First-principles data

[PET-OMat-S (machine-learned potential)] ZnIn2S4, free-standing 2D crystal, uniaxially strained by -3% along a shortest lattice vector: strain energy = 4.852 meV atom⁻¹, uniaxial membrane stress (negative in compression) = -2.737 N/m